Compound; Space group; Method; Result
tetragonal CuRh2Ta; P4/mmm; r2SCAN; "elastic stiffness constant C11 360 GPa; elastic stiffness constant C12 164 GPa; elastic stiffness constant C13 214 GPa; elastic stiffness constant C33 361 GPa; elastic stiffness constant C44 142 GPa; elastic stiffness constant C66 139 GPa"
orthorhombic MnSrO2Cl; Cmcm; r²SCAN+U; largest local spin moment inside an integration sphere 3.20 μB
orthorhombic PbCs2I3Cl; Immm; HSE06; calculated VBM–CBM gap 2.51 eV
orthorhombic AuNiMn; Imm2; r2SCAN; "absolute value of eQV_zz/h at the nickel nucleus 12.4 MHz; Ni NQR frequency ν_NQR (highest line) 6.34 MHz"
monoclinic AuPbCl3; P2_1/c; r²SCAN+rVV10; "mean Pb Bader volume 22.9 Å³; mean Au Bader volume 23.7 Å³; mean Cl Bader volume 26.7 Å³"
WP4O13; P-1; r²SCAN+rVV10; "in-plane electron effective mass 1.6 m₀; electron effective mass for density of states calculations 8.1 m₀; Nc at 300 K 5.7e+20 per cm³; CB1–CB2 separation 0.01 eV; effective mass of a hole (m*h) 11 m₀; hole mass mh along the layers 14 m₀"
tetragonal AuCuNi2N; P4/mmm; r2SCAN; "NN Ni–N separation 1.89 Å; NN Cu–N separation 1.97 Å; NN Cu–Au separation 2.67 Å"
monoclinic Ge(SO4)2·2H2O; P2_1/c; HSE06; calculated VBM–CBM gap 6.45 eV
hexagonal InZr5; P-62m; r2SCAN; "free-carrier plasma frequency 2.50 eV; root-mean-square Fermi velocity 2.82 ×10⁵ m/s; ρ0λ product 22.8 ×10⁻¹⁶ Ω m²; ωp,min 2.34 eV; plasma frequency along the direction where it is highest 2.79 eV; ρ0λ along the best axis 19.7 ×10⁻¹⁶ Ω m²"
tetragonal CoZnMg6O8; P4/mmm; r²SCAN+U; formation enthalpy -2.64 eV per atom
rhombohedral Co7ScLa12; R-3; r2SCAN; ρλ figure of merit along the worst transport axis 40.4 ×10⁻¹⁶ Ω m²
Ca2SnSe4; Pnma; HSE06; calculated VBM–CBM gap 2.65 eV